[r2SCAN] Ti-Fe-Co compound Ti4FeCo5 (space group #123) (remark: metallic, and in good metals electrons carry most of the heat): B/G ratio = 1.73, longitudinal sound velocity vL = 6.53 km/s, sound velocity vT (shear mode) = 3.73 km/s, vm = 4.14 km/s, Debye temperature (ΘD) = 525 K, κL,min = 1.4 W m⁻¹ K⁻¹
[r2SCAN] Na2PdP2O7 (space group C2/c): B/G ratio = 1.82, longitudinal sound velocity vL = 4.88 km/s, sound velocity vT (shear mode) = 2.75 km/s, vm = 3.06 km/s, Debye temperature (ΘD) = 388 K, κL,min = 1.0 W m⁻¹ K⁻¹
[r2SCAN+rVV10] C10H10Cl2 (space group P21): B/G ratio = 2.12, longitudinal sound velocity vL = 3.62 km/s, sound velocity vT (shear mode) = 1.95 km/s, vm = 2.18 km/s, Debye temperature (ΘD) = 302 K, κL,min = 0.91 W m⁻¹ K⁻¹
[r2SCAN+rVV10] La5SbS4 (space group #139) (remark: metallic, and in good metals electrons carry most of the heat): B/G ratio = 1.87, longitudinal sound velocity vL = 4.79 km/s, sound velocity vT (shear mode) = 2.68 km/s, vm = 2.98 km/s, Debye temperature (ΘD) = 295 K, κL,min = 0.62 W m⁻¹ K⁻¹